Formula & Symmetry & System & Functional & Distance between the film's outermost nuclei other than H [Å] & Shortest distance between two atoms other than H [Å] \\
\hline
GeSi$_{3}$(0 0 1) slab & P2/m, No. 10 & 13.5 Å film, hydrogen-capped & DFT-PBE & 11.22 & 2.354 \\
tin (Sn) & P6$_{3}$/mmc, No. 194 & (0001) slab, 7.7 Å film, hydrogen-capped & DFT-PBE & 4.652 & 2.850 \\
Si3Ge2Sn & Imm2 & (010) surface, 8.1 Å film, hydrogen-capped & DFT-PBEsol & 6.148 & 2.381 \\
3C-silicon carbide(1 1 0) slab & - & 9.2 Å film, hydrogen-capped & DFT-PBEsol & 7.675 & 1.867 \\
diamond cubic silicon(0 0 1) slab & Fd$\bar{3}$m, No. 227 & 21.7 Å film, hydrogen-capped & DFT-PBEsol & 20.32 & 2.341 \\
SnGeSi$_{4}$(1 0 0) slab & Imm2, No. 44 & 8.1 Å film, hydrogen-capped & DFT-PBE & 6.168 & 2.359 \\
tin silicide (SnSi$_{3}$) & Fmm2, No. 42 & (0 1 0) slab, 9.7 Å film, hydrogen-capped & DFT-PBE & 8.366 & 2.370 \\
Ge$_{3}$Si(11$\bar{2}$0) slab & P3m1, No. 156 & 11.8 Å film, hydrogen-capped & DFT-PBEsol & 9.921 & 2.393 \\
SiGe(0 0 1) slab & Pmma, No. 51 & 16.8 Å film, hydrogen-capped & DFT-PBE & 15.28 & 2.388 \\
Si3GeSn2 & P3m1 & (11-20) surface, 4.1 Å film, hydrogen-capped & DFT-r2SCAN & 2.386 & 2.348 \\
GeSi2 & P3m1 & (11-20) surface, 3.9 Å film, hydrogen-capped & DFT-PBEsol & 1.948 & 2.342 \\
Sn$_{2}$SiGe$_{3}$(11$\bar{2}$0) slab & P3m1, No. 156 & 6.3 Å film, hydrogen-capped & DFT-PBEsol & 4.326 & 2.395 \\
hexagonal-diamond germanium(0001) slab & P6$_{3}$/mmc, No. 194 & 10.0 Å film, hydrogen-capped & DFT-PBE & 7.424 & 2.476 \\
tin germanide (SnGe$_{3}$) & R3m, No. 160 & (11$\bar{2}$0) slab, 6.4 Å film, hydrogen-capped & DFT-PBE & 4.319 & 2.476 \\
tin germanide (SnGe$_{2}$) & C2/m, No. 12 & (0 0 1) slab, 16.2 Å film, hydrogen-capped & DFT-PBEsol & 15.76 & 2.453 \\
SnGe & R-3m & (0001) surface, 14.3 Å film, hydrogen-capped & DFT-PBE & 11.34 & 2.489 \\
Si$_{2}$GeSn(1 0 0) slab & Pmma, No. 51 & 6.0 Å film, hydrogen-capped & DFT (LDA) & 4.259 & 2.338 \\
wurtzite tin carbide(11$\bar{2}$0) slab & P6$_{3}$mc, No. 186 & 5.3 Å film, hydrogen-capped & DFT-PBEsol & 3.537 & 2.156 \\
carbon (C) & Fd$\bar{3}$m, No. 227 & (1 1 1) slab, 16.4 Å film, hydrogen-capped & DFT-PBEsol & 14.85 & 1.529 \\
SnSiGe$_{2}$(0 1 0) slab & Fmm2, No. 42 & 9.9 Å film, hydrogen-capped & DFT-PBEsol & 8.491 & 2.414 \\
SiSn(11$\bar{2}$0) slab & P6$_{3}$mc, No. 186 & 6.3 Å film, hydrogen-capped & DFT-r2SCAN & 4.183 & 2.586 \\
GeSi$_{5}$(11$\bar{2}$0) slab & P3m1, No. 156 & 3.9 Å film, hydrogen-capped & DFT-PBE & 1.960 & 2.351 \\
SnGeSi(0 0 1) slab & C2/m, No. 12 & 5.3 Å film, hydrogen-capped & DFT-PBEsol & 3.860 & 2.356 \\